Simulation summary

In$_2$RhS$_4$ [Imma, #74], N substitutional on S ($\mathrm{N_{S}}$) (next to 3 In and 1 Rh), substituted fraction x = 1/16 by DFT-r2SCAN -> a-axis lattice constant 7.385 angstrom, b lattice parameter 7.568 angstrom, lattice parameter c 10.32 angstrom, doped-site bond distance d$_{avg}$, averaged over the 4 nearest neighbours 2.185 angstrom, ΔV$_{atom}$/V$_{atom}$ -3.244 %
Ba$_2$FeHfO$_6$ [Fm-3m, #225], neutral O vacancy ($\mathrm{V_{O}}$), 30 atoms per supercell by HISS -> total spin magnetic moment of the cell 14 Bohr magnetons, max. atomic spin moment m$_s$ 4.161 Bohr magnetons
PbSSeSn [P2/m, #10], neutral Se antisite on the Sn site ($\mathrm{Se_{Sn}}$) (next to 4 S and 2 Se), 32-atom supercell, referenced to the pure elements by PET-MAD-S 1.6 (machine-learned potential) -> E$_f$ 2.20 eV
Ge$_6$Nb$_2$Ta [C222, #21] by r²SCAN+SOC -> electronic DOS in a window of about ±0.4 eV centered on the Fermi energy 0.324 states/eV per atom
Nb$_2$O$_6$V [P4$_2$/mnm, #136], neutral O vacancy ($\mathrm{Vac_{O}}$) (site 2 of 2), 36 atoms per supercell by DFT-r2SCAN (remark: not the ground state) -> mean outward displacement of first-shell atoms from the defect site 0.321 angstrom, greatest distance moved by any host atom 0.390 angstrom
Si$_2$Sn [P2/m, #10], N substitutional on Si ($\mathrm{N_{Si}}$) (site 2 of 4), substituted fraction x = 1/16 by PBE0 -> calculated HOMO-LUMO gap 0.000 eV
rhombohedral double perovskite Ba$_2$BiO$_6$Ta, Nb substitutional on Ba ($\mathrm{Nb_{Ba}}$), substituted fraction x = 1/6 by r²SCAN+D3(BJ) -> substitution energy 4.16 eV
MgO$_8$Sn$_2$Zn$_3$ [C2/m, #12], S substitutional on O ($\mathrm{S_{O}}$) (next to 1 Mg, 2 Sn and 1 Zn), substituted fraction x = 1/16 by DFT-r2SCAN -> substitution energy 3.25 eV
Al$_2$As$_5$BGa$_2$ [R3m, #160], Si substitutional on Al ($\mathrm{Si_{Al}}$) (site 2 of 2), substituted fraction x = 1/8 by DFT-PBEsol (remark: doubtful) -> substitution energy 1.37 eV
As$_4$In$_5$P [Imm2, #44], (100) surface plane, 8.5 Å thick by DFT-HSE06 -> E$_{vac}$ − E$_{VBM}$ 5.39 eV
AgCl$_4$CoCs$_2$I$_2$ [C2/m, #12] by rSCAN (remark: doubtful: it includes the strain energy of another functional's geometry) -> ΔH$_f$ -1.24 eV/atom
AgGaZn$_2$ [R3m, #160], (11-20) surface plane, 8.7 Å thick by DFT-PBEsol (remark: doubtful) -> electronic DOS in a window of about ±0.2 eV centered on the Fermi energy 0.319 states/eV per atom
AsSc [P6$_3$/mmc, #194], neutral native As interstitial ($\mathrm{As_{i}}$), 32 atoms per supercell by mBEEF -> electronic DOS in a window of about ±0.4 eV centered on the Fermi energy 0.206 states/eV per atom
Cd$_2$MgSe$_3$ [Cm, #8], P substitutional on Se ($\mathrm{P_{Se}}$) (site 2 of 6), substituted fraction x = 1/12 by mBEEF (remark: doubtful: the moment doesn't fit the electron count, so bands are partly filled on this k-mesh) -> total spin magnetic moment of the cell 0.775 Bohr magnetons, max. atomic spin moment m$_s$ 0.201 Bohr magnetons
TaRu2RhAl2 [P4mm], neutral Rh-on-Ru antisite (site 2 of 4), 48-atom cell, from the pure elements by PET-MAD-S 1.6 (machine-learned potential) -> E$_f$ -0.30 eV
Br$_5$InNa$_4$ [I4/m, #87], (100) surface plane, 14.4 Å thick by r²SCAN+rVV10 -> E$_{vac}$ − E$_{VBM}$ 4.08 eV
Pb$_5$SSe$_4$ [P-1, #2] by SCAN0 -> calculated E$_g$ 1.55 eV
GaInLiNaS$_4$ [I-4, #82] by SevenNet-0 (machine-learned potential) (remark: doubtful: the cell and its end members may not have kept one structure) -> excess enthalpy over a mechanical mixture of I-4 Li$_2$InGaS$_4$ and I-4 Na$_2$InGaS$_4$ 19.14 meV per atom
Pt$_3$ScTi$_3$Y$_2$ [Amm2, #38] by mBEEF -> electronic DOS in a window of about ±0.4 eV centered on the Fermi energy 0.944 states/eV per atom
Ir$_3$La$_2$Mn [R-3m, #166], neutral La antisite on the Mn site ($\mathrm{La_{Mn}}$), 24-atom supercell, referenced to the pure elements by r²SCAN+rVV10 -> E$_f$ 1.22 eV
BaSe$_2$Zn [Pnma, #62], (001) surface plane, 7.6 Å thick by DFT-PBEsol -> E$_{vac}$ − E$_{VBM}$ 4.78 eV
C$_3$Si$_5$ [P3m1, #156], neutral native C interstitial ($\mathrm{C_{i}}$), 32 atoms per supercell by GFN1-xTB (tight binding) -> electronic DOS in a window of about ±0.4 eV centered on the Fermi energy 0.176 states/eV per atom
CsKNaP [P-3m1, #164], neutral K antisite on the Na site ($\mathrm{K_{Na}}$), 32 atoms per supercell by DFT (LDA) -> calculated largest energy gap near the Fermi level 0.202 eV, calculated HOMO-LUMO gap 0.202 eV
Al$_2$CuFePt$_2$Ti$_2$ [P-4m2, #115], Li substitutional on Cu ($\mathrm{Li_{Cu}}$), substituted fraction x = 1/4 by BEEF-vdW -> electronic DOS in a window of about ±0.4 eV centered on the Fermi energy 0.513 states/eV per atom, spin polarization ratio near the Fermi energy 18.38 %, total spin magnetic moment of the cell 5.974 Bohr magnetons, max. atomic spin moment m$_s$ 1.632 Bohr magnetons
AsLaNZn [P6$_3$mc, #186], neutral N antisite on the As site ($\mathrm{N_{As}}$), 32 atoms per supercell by DFT-HSE06 -> electronic DOS in a window of about ±0.4 eV centered on the Fermi energy 0.560 states/eV per atom
CIn$_4$S$_2$Si [I-42m, #121] by PBEsol+D3 -> direction-averaged hole mass m$_h$ (harmonic mean) 0.574 m₀, Voigt–Reuss–Hill shear modulus 29.53 GPa, Hill-averaged Young's modulus 77.85 GPa, largest normal-mode wavenumber at the simulation cell's Brillouin-zone center 589.0 1/cm, Poisson's ratio from the Hill-averaged bulk and shear moduli 0.318, v$_L$ (polycrystal) 4.656 km/s
Mg$_2$Pt$_3$Sc$_3$ [P6$_3$/mcm, #193], Pd substitutional on Pt ($\mathrm{Pd_{Pt}}$), substituted fraction x = 1/12 by PET-OMat-S (machine-learned potential) -> substitution energy 0.75 eV
Ga$_3$SiV$_2$ [Fdd2, #43] by DFT-PBEsol -> mean atomic volume 15.8 Å³ per atom
Sr$_4$Te$_5$Y [I4/m, #87], (110) surface plane, 21.7 Å thick by DFT-PBEsol -> workfunction 2.30 eV
C14 Os$_2$Yb, Y substitutional on Yb ($\mathrm{Y_{Yb}}$), substituted fraction x = 1/12 by DFT-r2SCAN -> a-axis lattice constant 5.272 angstrom, lattice parameter c 8.705 angstrom, doped-site bond distance d$_{avg}$, averaged over the 16 nearest neighbours 3.143 angstrom, ΔV$_{atom}$/V$_{atom}$ 0.232 %
CaScPt2Al [I-4m2], neutral Al-on-Ca antisite, 25-atom cell, from the pure elements by DFT-PBEsol -> E$_f$ 1.55 eV
Ba$_2$O$_8$Zr$_3$ [C2/m, #12] by MACE-MPA-0+D3(BJ) (machine-learned potential) (remark: without LO-TO splitting) -> top zone-centre optical mode 615 1/cm